With HSE06+D3(BJ), we obtain for Ti2Zr2Se5Te3 [P1, No. 1] an electronic DOS in a window of about ±0.4 eV centered on the Fermi energy of 0.199 states/eV per atom.
Calculations on a Pb atom occupying an Ir lattice site (Pb_Ir) in B2 AlIr (1 in 16) with LDA yield an electronic DOS in a window of about ±0.4 eV centered on the Fermi energy of 0.362 states/eV per atom.
Calculations on NiZnAu12Nb2 [I4/mmm, No. 139] with PET-OMat-S (machine-learned potential) yield a volume of 17.4 A^3/atom.
With HISS, we obtain for WNbTe4 [P-3m1, No. 164] (remark: doubtful: a reported test of magnetic order or of stability may not show what is said of it) an electronic DOS in a window of about ±0.4 eV centered on the Fermi energy of 0.354 states/eV per atom.
With GGA-PBEsol, we obtain for SnFeLa2O6 [R-3, No. 148] (remark: not the ground state; without LO-TO splitting) a top zone-centre optical mode of 612 1/cm.
With GGA-PBEsol, we obtain for a Si atom occupying a P lattice site (Si_P) in In5P2AsSb2 [Cm, No. 8] (1 in 6) (remark: doubtful) a substitutional energy of 1.21 eV.
With LDA, we obtain for ZnCd3STe3(11-20) [R3m, No. 160] (11.0 Å film) a VBM depth below vacuum of 5.53 eV.
Calculations on a two-dimensional crystal of ReTa2S5Se [Cm, No. 8] (1 layer) with r2SCAN+rVV10 yield an electronic DOS in a window of about ±0.2 eV centered on the Fermi energy of 0.405 states/eV per atom.
Calculations on a neutral Ni antisite on the As site (Ni_As) in BiNiAsO5 [P-1, No. 2] (32-atom cell, from the pure elements) with TM (remark: doubtful: it includes the strain energy of another functional's geometry) yield a formation enthalpy of 4.12 eV.
With DD-r2SCANH, we obtain for a neutral Bi antisite on the Ca site (Bi_Ca) (site 2 of 2) in Bi5AuCa8 [I-4, No. 82] (28-atom cell) a total magnetic moment per cell of 1 Bohr magnetons and a highest spin moment of any atom of 0.160 Bohr magnetons.
With r²SCAN, we obtain for WRuO5(100) [Pmma, No. 51] (3.8 Å film) a WF of 4.72 eV.
With HSE06, we obtain for Zn2MgSrGe2 [P-3m1, No. 164] (remark: doubtful: it includes the strain energy of another functional's geometry) an enthalpy of formation of -0.35 eV per atom.
Calculations on a Pt atom occupying a Ni lattice site (Pt_Ni) (next to 2 In, 6 Ni and 3 Sb) in SnIn2Ni6Sb [P-6m2, No. 187] (1 in 24) with mBEEF (remark: doubtful: it includes the strain energy of another functional's geometry) yield a substitutional energy of 0.27 eV.
Calculations on InFe3(0001) [P63/mmc, No. 194] (8.4 Å film) with GGA-PBEsol yield an electronic DOS in a window of about ±0.2 eV centered on the Fermi energy of 0.881 states/eV per atom, a spin polarization near EF of -63.81 % and a highest spin moment of any atom of 2.515 Bohr magnetons.
Calculations on a sheet of MoVTe4 [Cm] (1 layer) with HISS+SOC yield a WF of 5.11 eV.
With r²SCAN, we obtain for InTi4 [Immm, No. 71] a lattice parameter a of 3.074 angstrom, a length of lattice vector b of 3.925 angstrom, a cell parameter along the c axis of 14.98 angstrom, a theoretical density of 5.629 g cm⁻³, an average nearest-neighbor distance of 2.841 angstrom and a minimum interatomic distance of 2.812 angstrom.
Calculations on a Si atom occupying a P lattice site (Si_P) (site 2 of 4) in Al7InP4As4 [Pm, No. 6] (1 in 16) with HSE06 yield a calculated largest Eg near the Fermi energy of 2.122 eV and a calculated HOMO-LUMO energy gap ΔEHL of 0.000 eV.
Calculations on P substituting for S (next to 2 Hf and 1 V) in Hf2ZrVS8 [P2/m] (1 in 16) with HSE06+D3(BJ) (remark: doubtful: it includes the strain energy of another functional's geometry) yield a substitutional energy of 2.54 eV.
Calculations on a Sn atom occupying a Ti lattice site (Sn_Ti) (site 4 of 4) in NbTi4HfN6 [Pm, No. 6] (1 in 8) with r²SCAN yield an electronic DOS in a window of about ±0.4 eV centered on the Fermi energy of 0.391 states/eV per atom.
Calculations on Cu3CaSi2Ge2O12 [C2/m, No. 12] with r2SCAN+rVV10 yield a highest spin moment of any atom of 0.688 Bohr magnetons and an energy relative to the composition-weighted average of CaCu3Ge4O12 and CaCu3Si4O12 in their Im-3 forms of 7.767 meV per atom.
Calculations on RhMo5Nb6(001) [Immm, No. 71] (6.8 Å film) with HSE12 yield an electronic DOS in a window of about ±0.2 eV centered on the Fermi energy of 0.827 states/eV per atom.
With r²SCAN, we obtain for the (110) surface of Rb2KRhF6 [Fm-3m] (9.4 Å film) a specific surface energy of 0.41 J/m2.
Calculations on FeCuSr2O3S(100) [P4/nmm, No. 129] (7.7 Å film) with GGA-PBEsol (remark: doubtful: a reported test of magnetic order or of stability may not show what is said of it) yield a magnetic moment of 0.55 μB/atom.
Calculations on a two-dimensional crystal of Mo2SeTe3 [P2/m, No. 10] (2 layers) with r2SCAN+rVV10 yield an average nearest-neighbor distance of 2.626 angstrom, a distance between the outermost atomic planes of 10.82 angstrom and an average interlayer spacing of 7.111 angstrom.
With HSE06, we obtain for a Mo atom occupying a Ti lattice site (Mo_Ti) in C11b PdTi2 (1 in 18) (remark: doubtful) a substitutional energy of 1.04 eV.
With LDA, we obtain for a Ti atom occupying a Cu lattice site (Ti_Cu) in Cu3AsS4 [P-43m, No. 215] (1 in 12) (remark: doubtful: the average over energy may be far from the value at the Fermi level itself, and can even change the other way) an electronic DOS in a window of about ±0.4 eV centered on the Fermi energy of 0.383 states/eV per atom.
With HSE06, we obtain for As substituting for Te (next to 2 Cd and 2 Hg) in Cd4HgS3Te2 [Cm] (1 in 6) (remark: doubtful: it includes the strain energy of another functional's geometry) a substitutional energy of 1.51 eV.
Calculations on the neutral Cu interstitial (Cu_i) in SnGe4O9 [C2, No. 5] (28-atom cell) with HLE17 yield a total magnetic moment per cell of 1.003 Bohr magnetons and a highest spin moment of any atom of 0.151 Bohr magnetons.
Calculations on Ca3HfSn2N6 [C2/m] with SevenNet-0 (machine-learned potential) yield a volume of 13.3 A^3/atom.
With r²SCAN, we obtain for In2Pt4LaCa(11-20) [P-6m2, No. 187] (9.2 Å film) (remark: doubtful) an electronic DOS in a window of about ±0.2 eV centered on the Fermi energy of 0.405 states/eV per atom.
Calculations on CoAgK2H6(11-20) [P-3m1, No. 164] (11.2 Å film) with HLE17 yield a VBM depth below vacuum of 4.94 eV.
With HSE12s, we obtain for a neutral Mn vacancy in orthorhombic MnNiGe [Pnma] (24-atom cell) an electronic DOS in a window of about ±0.4 eV centered on the Fermi energy of 0.359 states/eV per atom, a spin polarization near EF of -13.62 %, a total magnetic moment per cell of 28.26 Bohr magnetons and a highest spin moment of any atom of 4.319 Bohr magnetons.